Computed values

| formula | case | functional | remark | oxygen-17 quadrupolar coupling C_Q [MHz] |
|---|---|---|---|---|
| low-density amorphous structure of InGaZnO4 at 4.75 grams per cubic centimetre | O atom (bonded to 2 In and 1 Ga at 1.89 to 2.04 Å), defect-free quenched configuration #8 | r2SCAN with semicore states | such values missed their lab check; a learned potential made the glass | 4.62 |